{"compound": "ordered Ga0.25Al0.75N", "space_group": "Cm", "method": "r²SCAN shifted to the HSE06 gap", "refractive index n along [010] at λ = 589 nm": 2.07, "RI at 589 nm (along c)": 2.08, "refractive index at 589 nm normal to the bc plane": 2.11}
{"compound": "ordered Rb1.5Li0.5NpS3", "space_group": "C2/m", "method": "r²SCAN+rVV10 shifted to the HSE06 gap", "n(589 nm, E ⊥ ab)": 2.14, "RI at 589 nm (vibration direction 31° from a)": 2.32, "n (λ = 589 nm, E at 31° to b)": 2.38}
{"compound": "CaRhF6", "space_group": "C2/m", "method": "r²SCAN shifted to the HSE06 gap", "RI at 589 nm (vibration direction 8° from a)": 1.55, "n (λ = 589 nm, E at 30° to b)": 1.62, "refractive index at 589 nm at 42° to the c axis": 1.64}
{"compound": "Na2Sn(PO4)2", "space_group": "P-3", "method": "r²SCAN shifted to the HSE06 gap", "ordinary-ray index of refraction at a wavelength of 589 nm": 1.58, "RI at 589 nm (along c)": 1.60}
{"compound": "YIn4Br7", "space_group": "C2/m", "method": "r²SCAN+rVV10 shifted to the HSE06 gap", "refractive index at 589 nm at 30° to the c axis": 2.30, "refractive index n along [010] at λ = 589 nm": 2.37, "RI at 589 nm (vibration direction 46° from a)": 2.52}
{"compound": "Ag3SF", "space_group": "C2/m", "method": "r²SCAN shifted to the HSE06 gap", "n (E ∥ a, λ = 589 nm)": 2.78, "n(589 nm, E ⊥ ab)": 3.07, "refractive index n along [010] at λ = 589 nm": 3.16}
{"compound": "C13H13Cl2NO", "space_group": "P21", "method": "r²SCAN+rVV10 shifted to the HSE06 gap", "refractive index n along [010] at λ = 589 nm": 1.74, "refractive index at 589 nm at 3° to the c axis": 1.76, "refractive index at 589 nm for light polarized almost perpendicular to the bc plane": 1.85}
{"compound": "TlAlI4", "space_group": "P21/c", "method": "r²SCAN+rVV10 shifted to the HSE06 gap", "refractive index n along [010] at λ = 589 nm": 2.16, "refractive index at 589 nm at 27° to the c axis": 2.16, "RI at 589 nm (vibration direction 20° from a)": 2.18}
{"compound": "Ba2PaSb3", "space_group": "C2/m", "method": "r²SCAN+rVV10 shifted to the HSE06 gap", "RI at 589 nm (vibration direction 4° from a)": 3.11, "refractive index n along [010] at λ = 589 nm": 3.21, "refractive index (589 nm, nearly ⊥ ab plane)": 3.29}
{"compound": "BaBi2Ta2O9", "space_group": "Cmc21", "method": "r²SCAN shifted to the HSE06 gap", "n (E ∥ a, λ = 589 nm)": 2.24, "refractive index n along [010] at λ = 589 nm": 2.25, "RI at 589 nm (along c)": 2.27}
{"compound": "KNd(CO3)2", "space_group": "Pmn21", "method": "r²SCAN shifted to the HSE06 gap", "n (E ∥ a, λ = 589 nm)": 1.68, "refractive index n along [010] at λ = 589 nm": 1.68, "RI at 589 nm (along c)": 1.64}
{"compound": "BiPCl", "space_group": "C2/m", "method": "r²SCAN+rVV10 shifted to the HSE06 gap", "n(589 nm, E ⊥ ab)": 3.31, "refractive index n along [010] at λ = 589 nm": 3.71, "n (E ∥ a, λ = 589 nm)": 4.10}